Simulation summary

r2SCAN predicts that V3Nb5 (P4/mmm) has a density of 7.872 g/cm³, a mean distance to the nearest neighbour of 2.729 Å, a lattice constant a of 3.183 Å, a lattice constant c of 12.85 Å and a mean distance from the Nb site to its 8 nearest neighbours of 2.785 Å.
PBEsol gives BiBa2SbO6 (C2/m) a density of 7.491 g/cm³, a mean distance to the nearest neighbour of 2.173 Å, a lattice constant a of 10.41 Å, a lattice constant b of 6.013 Å, a lattice constant c of 6.083 Å and a β of the conventional cell of 125.3 °.